{"formula": "TiSiO4", "sg": "F-43m", "case": "+0.75% biaxial strain in the (001) plane", "xc": "GGA-PBE", "softest optical mode frequency at q = 0 (negative if unstable) [cm^-1]": 37.90, "average ε_∞": 2.603, "directionally averaged long-wavelength refractive index": 1.613, "optical birefringence (extraordinary minus ordinary)": -0.011}
{"formula": "OsRuAs4", "sg": "P2/m", "case": "uniaxial strain ε = -0.75% along [001]", "xc": "PET-MAD-S 1.6 (machine-learned potential)", "softest optical mode frequency at q = 0 (negative if unstable) [cm^-1]": 130.1}